Calculated properties

When monoclinic (P21/c) HfO2 with Sr on 6.25% of the cation sites and compensating vacancies on 3.12% of the O sites, with the dopants filling adjacent cation planes in turn, normal to the polar phase's b axis (stress-free, Hf30Sr2O62 cell) is calculated with r²SCAN+rVV10, the monoclinic angle β is 98.6 deg and the cell volume divided by the number of cation sites is 34.81 Å³.
We ran ωB97M-V//ωB97X-D3(BJ) on the breakup of the free negative ion SrI₂⁻ into SrI and I⁻ fragments (remark: not checked against measurements) and found that its dissociation energy at 0 K is 1.93 eV.